NbMo3S8 (P-6m2), +1.5% biaxial strain in the (0001) plane / PBE+D3(BJ) / strain normal to the (0001) plane: -0.433 %
Zr₄C₃N (R3̄m), -2.25% biaxial strain in the (0001) plane / DFT-PBEsol / strain normal to the (0001) plane: 1.296 %
TiMo2C3 (P-6m2), +4.5% biaxial strain in the (0001) plane / DFT-PBE / strain normal to the (0001) plane: -1.492 %
Ge₂Si₃ (R3m), +1.2% biaxial strain in the (0001) plane / DFT-PBE / strain normal to the (0001) plane: -0.427 %